r2SCAN predicts that TiNi3In2 (space group P4/mmm) has a D(E) averaged from about 0.2 eV below to about 0.2 eV above E_F of 0.353 states/eV per atom, a free-carrier plasma energy averaged over all directions of 4.193 eV, an unscreened plasma energy in the basal plane of 4.930 eV, an ω_p ∥ c of 2.034 eV, an orientation-averaged ρλ product of 15.63 10⁻¹⁶ Ω m² and a basal-plane resistivity scaling figure of merit (ρ_0λ) of 11.45 10⁻¹⁶ Ω m². mBEEF predicts that trigonal MoZrTaS6 (space group P3m1, trigonal) has a D(E) averaged from about 0.2 eV below to about 0.2 eV above E_F of 0.366 states/eV per atom. r2SCAN gives tetragonal La2AsTe (space group P4/mmm, tetragonal) a D(E) averaged from about 0.2 eV below to about 0.2 eV above E_F of 0.397 states/eV per atom, an average Fermi velocity of 6.644 10⁵ m/s, a free-carrier plasma energy averaged over all directions of 3.975 eV, an unscreened plasma energy in the basal plane of 4.004 eV, an ω_p ∥ c of 3.915 eV and an orientation-averaged ρλ product of 21.85 10⁻¹⁶ Ω m². r²SCAN+SOC predicts that tetragonal Ga4AuRu2 (space group I4/mmm, tetragonal) has a D(E) averaged from about 0.2 eV below to about 0.2 eV above E_F of 0.474 states/eV per atom. r2SCAN predicts that tetragonal Cd2RuTa3 (space group P4/mmm, tetragonal) has a D(E) averaged from about 0.2 eV below to about 0.2 eV above E_F of 0.798 states/eV per atom. PBEsol predicts that cubic ZnCuPtSc (space group F-43m, cubic) has a D(E) averaged from about 0.2 eV below to about 0.2 eV above E_F of 0.496 states/eV per atom, an average Fermi velocity of 6.428 10⁵ m/s, a Hill-averaged shear modulus G_H of 27.78 GPa, an E_VRH of 78.19 GPa and a Hill-averaged Poisson ratio of 0.407. r²SCAN+SOC predicts that orthorhombic Pt3RhMo4 (space group Amm2, orthorhombic) has a D(E) averaged from about 0.2 eV below to about 0.2 eV above E_F of 0.562 states/eV per atom. GAM predicts that orthorhombic SnZrMg6 (space group Amm2, orthorhombic) (remark: doubtful) has a D(E) averaged from about 0.2 eV below to about 0.2 eV above E_F of 0.574 states/eV per atom. r2SCAN gives cubic AlZnLiSc (space group F-43m, cubic) a D(E) averaged from about 0.2 eV below to about 0.2 eV above E_F of 0.354 states/eV per atom, an average Fermi velocity of 6.188 10⁵ m/s, a free-carrier plasma energy averaged over all directions of 4.695 eV and an orientation-averaged ρλ product of 13.53 10⁻¹⁶ Ω m². LDA predicts that hexagonal AlNi2Zr (space group P6_3/mmc, hexagonal) has a D(E) averaged from about 0.2 eV below to about 0.2 eV above E_F of 0.700 states/eV per atom. PBEsol predicts that trigonal Ga3AgSc2 (space group P3m1, trigonal) has a D(E) averaged from about 0.2 eV below to about 0.2 eV above E_F of 0.320 states/eV per atom, a Hill-averaged shear modulus G_H of 55.05 GPa, an E_VRH of 137.4 GPa, a C11 of 174.0 GPa, a C12 of 81.06 GPa and a C13 of 47.79 GPa. r2SCAN predicts that orthorhombic CrB has a D(E) averaged from about 0.2 eV below to about 0.2 eV above E_F of 0.605 states/eV per atom and an average Fermi velocity of 3.622 10⁵ m/s. WC predicts that monoclinic VMoSi2 (space group P2/m, monoclinic) (with the lattice vectors of TiVSi2) has a D(E) averaged from about 0.2 eV below to about 0.2 eV above E_F of 0.753 states/eV per atom and an average Fermi velocity of 5.037 10⁵ m/s. optB86b-vdW gives rhombohedral Al4CuRu (space group R-3m, rhombohedral) a D(E) averaged from about 0.2 eV below to about 0.2 eV above E_F of 0.377 states/eV per atom. MS-PBEl gives Ni3Sb (space group I4/mmm) a D(E) averaged from about 0.2 eV below to about 0.2 eV above E_F of 0.739 states/eV per atom and an average Fermi velocity of 3.882 10⁵ m/s. PBEsol+D3(BJ) predicts that Ca2BiSb2 (space group Immm) (-1.2% biaxial strain in the (100) plane) has a D(E) averaged from about 0.2 eV below to about 0.2 eV above E_F of 0.385 states/eV per atom, a strain energy of 1.606 meV/atom and an average in-plane normal stress (+ tensile, − compressive) of -0.814 GPa. LDA predicts that monoclinic WN (space group Cm, monoclinic) has a D(E) averaged from about 0.2 eV below to about 0.2 eV above E_F of 0.128 states/eV per atom. r2SCAN predicts that tetragonal Mg2Ge (space group P4/nmm, tetragonal) has a D(E) averaged from about 0.2 eV below to about 0.2 eV above E_F of 0.245 states/eV per atom, a free-carrier plasma energy averaged over all directions of 4.046 eV, an unscreened plasma energy in the basal plane of 4.511 eV, an ω_p ∥ c of 2.900 eV, an orientation-averaged ρλ product of 21.95 10⁻¹⁶ Ω m² and a basal-plane resistivity scaling figure of merit (ρ_0λ) of 18.01 10⁻¹⁶ Ω m². rev-vdW-DF2 gives TaPd5 (space group Cmmm) (+0.8% biaxial strain in the (010) plane) a D(E) averaged from about 0.2 eV below to about 0.2 eV above E_F of 0.531 states/eV per atom. MGGAC predicts that trigonal Ti2S3Te (space group P3m1, trigonal) has a D(E) averaged from about 0.2 eV below to about 0.2 eV above E_F of 0.312 states/eV per atom. HSE06 predicts that tetragonal TaW3 (space group P4/mmm, tetragonal) (with the lattice vectors of W3Mo) has a D(E) averaged from about 0.2 eV below to about 0.2 eV above E_F of 0.269 states/eV per atom and an average Fermi velocity of 9.430 10⁵ m/s. HSE06 gives Ta5Al (space group Cmmm) a D(E) averaged from about 0.2 eV below to about 0.2 eV above E_F of 0.775 states/eV per atom, a Hill-averaged shear modulus G_H of 59.79 GPa, an E_VRH of 162.3 GPa, a Hill-averaged Poisson ratio of 0.357, a polycrystalline P-wave velocity of 4.295 km/s and a transverse elastic wave velocity in the polycrystal of 2.026 km/s. r2SCAN gives tetragonal GaNi2Co (space group P4/mmm, tetragonal) a D(E) averaged from about 0.2 eV below to about 0.2 eV above E_F of 0.586 states/eV per atom, an average Fermi velocity of 2.855 10⁵ m/s, a spin polarization ratio near the Fermi energy of -62.61 % and a maximum atom-resolved spin moment of 1.790 μ_B. PBEsol predicts that cubic Mn7Co (space group Fm-3m, cubic) (with the lattice vectors of CoNi7) has a D(E) averaged from about 0.2 eV below to about 0.2 eV above E_F of 1.326 states/eV per atom, a spin polarization ratio near the Fermi energy of 1.71 % and a maximum atom-resolved spin moment of 0.983 μ_B. AM05 gives orthorhombic Hf2SSeTe2 (space group Imm2, orthorhombic) a D(E) averaged from about 0.2 eV below to about 0.2 eV above E_F of 0.198 states/eV per atom. HSE06 predicts that tetragonal PtMn2Ge (space group P4/mmm, tetragonal) (uniaxial [100] strain of -2.4%) has a D(E) averaged from about 0.2 eV below to about 0.2 eV above E_F of 0.316 states/eV per atom, a spin polarization ratio near the Fermi energy of -6.84 %, a maximum atom-resolved spin moment of 4.336 μ_B, a strain energy of 3.050 meV/atom and a uniaxial tensile stress (negative in compression) of -2.483 GPa. PBEsol predicts that cubic Al4ZrSc (space group F-43m, cubic) has a D(E) averaged from about 0.2 eV below to about 0.2 eV above E_F of 0.399 states/eV per atom. AM05 gives tetragonal NiFe2W (space group P4/mmm, tetragonal) (under 7.5 GPa pressure) a D(E) averaged from about 0.2 eV below to about 0.2 eV above E_F of 0.771 states/eV per atom, an average Fermi velocity of 2.711 10⁵ m/s, a spin polarization ratio near the Fermi energy of -43.07 % and a maximum atom-resolved spin moment of 1.057 μ_B. LDA (VWN) gives monoclinic NbTaSi4 (space group Cm, monoclinic) a D(E) averaged from about 0.2 eV below to about 0.2 eV above E_F of 0.562 states/eV per atom. r²SCAN+SOC predicts that trigonal VWNb2C4 (space group P3m1, trigonal) has a D(E) averaged from about 0.2 eV below to about 0.2 eV above E_F of 0.704 states/eV per atom. BLYP gives orthorhombic W5Ti3 (space group Cmmm, orthorhombic) a D(E) averaged from about 0.2 eV below to about 0.2 eV above E_F of 1.254 states/eV per atom. LDA gives WTi2S2Se4 (space group Cm) a D(E) averaged from about 0.2 eV below to about 0.2 eV above E_F of 0.534 states/eV per atom.